Calculated properties

sinoite (Si2N2O), (V_{N} + O_{N}) complex, charge +1, spin 1/2, about C1 symmetry, nucleus: Si with 1 O at 1.62 Å and 3 N at 1.71 to 1.73 Å, 3.0 Å from the atom with the most spin / HSE06 (remark: this charge is never the stable one; the isotropic part lacks core polarization) / Si-29 contact hyperfine constant: -19.3 MHz / silicon-29 dipolar hyperfine coupling constant (A∥ − A_iso)/2: -1.60 MHz
diamond cubic Si (space group Fd-3m), Sn on Si's site next to interstitial C, charge -1, spin 1/2, about Cs symmetry, nucleus: Si with 4 Si at 2.33 to 2.36 Å, 3.72 Å from the atom with the most spin, mean of 2 alike / PBEsol on HSE06 geometries (remark: probably depends on the cell's size; the isotropic part lacks core polarization) / Si-29 contact hyperfine constant: -12.4 MHz / silicon-29 dipolar hyperfine coupling constant (A∥ − A_iso)/2: -2.17 MHz
alpha-quartz SiO2 (space group P3221), (N_{O} + B_{Si}) complex, charge 0, spin 1, about C1 symmetry, nucleus: Si with 3 O at 1.59 to 1.60 Å and 1 N at 1.78 Å, 1.78 Å from the atom with the most spin / PBEsol on HSE06 geometries (remark: the ground state is unsure; HSE06, which gave the structure, may spread the hole too far; the isotropic part lacks core polarization) / Si-29 contact hyperfine constant: 23.3 MHz / silicon-29 dipolar hyperfine coupling constant (A∥ − A_iso)/2: -0.80 MHz
4H-SiC, (V_{C} + Si_{C}) complex, 4H polytype, charge +1, spin 1/2, on the quasi-cubic site of C and the quasi-cubic site of C, about C1 symmetry, nucleus: Si with 4 Si at 2.16 to 2.21 Å, part of the defect, 3.5 Å from the atom with the most spin / r²SCAN on HSE06 geometries (remark: the isotropic part lacks core polarization) / Si-29 contact hyperfine constant: -6.30 MHz / silicon-29 dipolar hyperfine coupling constant (A∥ − A_iso)/2: -4.59 MHz
β-Si3N4 (space group P63/m), N_{Si}, charge -2, spin 1/2, about C1 symmetry, nucleus: Si with 4 N at 1.73 to 1.78 Å, 2.76 Å from the atom with the most spin / r²SCAN on HSE06 geometries (remark: the isotropic part lacks core polarization) / Si-29 contact hyperfine constant: -16.4 MHz / silicon-29 dipolar hyperfine coupling constant (A∥ − A_iso)/2: -2.18 MHz
zinc-blende Si0.5Ge0.5, V_{Si}, an ordered alloy, charge -2, spin 1, about C3v symmetry, nucleus: Si with 4 Ge at 2.40 to 2.41 Å, 2.41 Å from the atom with the most spin, mean of 3 alike / HSE06 (remark: the ground state is unsure; rough, as it's sensitive to the k-mesh; the isotropic part lacks core polarization) / Si-29 contact hyperfine constant: -2.90 MHz / silicon-29 dipolar hyperfine coupling constant (A∥ − A_iso)/2: -1.08 MHz
Hf1 O4 Si1 (space group I41/amd), F_{O}, charge 0, spin 1/2, about Cs symmetry, nucleus: Si with 4 O at 1.64 to 1.66 Å and 1 Si at 2.66 Å, 2.66 Å from the atom with the most spin / r²SCAN on HSE06 geometries (remark: this charge is never the stable one; the isotropic part lacks core polarization) / Si-29 contact hyperfine constant: -0.20 MHz / silicon-29 dipolar hyperfine coupling constant (A∥ − A_iso)/2: -7.22 MHz